Calculated properties

At the HSE level, AlCuZn2 (space group I-4m2) shows a density of states within about 0.2 eV of the Fermi level of 0.290 states/eV per atom, a mean Fermi velocity of 12.25 10⁵ m/s, a shear modulus (Hill average) of 9.60 GPa, a Young's modulus (Hill average) of 27.80 GPa, an elastic constant C11 of 134.9 GPa and an elastic constant C12 of 57.74 GPa.